{"compound": "CuAl2 (copper dialuminide)", "space_group": "I4/mcm", "system": "Rh randomly substituted for Cu, 2.9 per 100 lattice sites, or 9% of the Cu sites", "method": "PBEsol", "typical Rh–Rh nearest-neighbor distance [Å]": 4.71, "typical nearest-neighbor distance from Rh to Cu [Å]": 2.50, "typical nearest-neighbor distance from Rh to Al [Å]": 2.53, "typical Cu–Cu nearest-neighbor distance [Å]": 2.41, "typical nearest-neighbor distance from Cu to Al [Å]": 2.54, "typical Al–Al nearest-neighbor distance [Å]": 2.71}